Compound & System & Method & Remark & Result \\
\hline
bilayer SnSe$_{2}$ stacked AbC AcB with one layer rotated in plane by 180° & compressed along the stacking direction at 1 GPa, stacking written bottom first, anions in caps & optB86b-vdW & not checked against measurements; sensitive to the choice of valence shells & distance from the top atomic plane of the lower layer to the bottom atomic plane of the upper layer 2.739 angstrom \\
rhombohedral-stacked WSe$_{2}$ bilayer in the AbA BcB configuration & -2% in-plane biaxial strain, sites labeled bottom to top, uppercase for anions and lowercase for cations & optB86b-vdW & not checked against measurements; sensitive to the choice of valence shells & distance from the top atomic plane of the lower layer to the bottom atomic plane of the upper layer 3.238 angstrom \\
antiparallel bilayer of MoS2 in AbA BaB stacking & bottom-up stacking notation, uppercase anions & LDA & not checked against measurements & distance from the top atomic plane of the lower layer to the bottom atomic plane of the upper layer 2.923 angstrom; wavenumber of the rigid-layer shear mode 25.3 cm⁻¹; layer-breathing mode (LBM) frequency for rigid layers 40.3 cm⁻¹ \\
AbA-BcB-stacked parallel H-MoTe$_{2}$ bilayer & compressed along the stacking direction at 0.5 GPa, stacking written bottom first, anions in caps & rev-vdW-DF2 & not checked against measurements; sensitive to the choice of valence shells & distance from the top atomic plane of the lower layer to the bottom atomic plane of the upper layer 3.361 angstrom \\
bilayer HfSe$_{2}$ stacked AbC AcB with one layer rotated in plane by 180° & -4% in-plane biaxial strain, sites labeled bottom to top, uppercase for anions and lowercase for cations & r2SCAN+rVV10 & not checked against measurements & distance from the top atomic plane of the lower layer to the bottom atomic plane of the upper layer 3.186 angstrom; electrostatic potential offset between vacuum plateaus (top minus bottom) 82.4 mV; wavenumber of the rigid-layer shear mode 11.6 cm⁻¹; layer-breathing mode (LBM) frequency for rigid layers 26.9 cm⁻¹; average electrostatic potential at the top-layer atoms relative to the bottom-layer atoms 70.8 mV; net electron gain of the top layer from the bottom layer -1.98 ×10¹² cm⁻² \\
bilayer ZrSe$_{2}$ stacked AbC AcB with one layer rotated in plane by 180° & -2% in-plane biaxial strain, sites labeled bottom to top, uppercase for anions and lowercase for cations & rev-vdW-DF2 & not checked against measurements; rough, as the gap is nearly or fully closed; sensitive to the choice of valence shells & distance from the top atomic plane of the lower layer to the bottom atomic plane of the upper layer 3.064 angstrom \\
antiparallel bilayer of MoSi2N4 in AbBcBbA BaAcAaB stacking & bottom-up stacking notation, uppercase anions & optB86b-vdW & not checked against measurements; sensitive to the choice of valence shells & distance from the top atomic plane of the lower layer to the bottom atomic plane of the upper layer 2.888 angstrom \\
bilayer HfS$_{2}$ stacked AbC AcB with one layer rotated in plane by 180° & +2% in-plane biaxial strain, sites labeled bottom to top, uppercase for anions and lowercase for cations & LDA & not checked against measurements & distance from the top atomic plane of the lower layer to the bottom atomic plane of the upper layer 2.901 angstrom; electrostatic potential offset between vacuum plateaus (top minus bottom) 40.8 mV; wavenumber of the rigid-layer shear mode 13.1 cm⁻¹; layer-breathing mode (LBM) frequency for rigid layers 32.2 cm⁻¹; average electrostatic potential at the top-layer atoms relative to the bottom-layer atoms 30.3 mV \\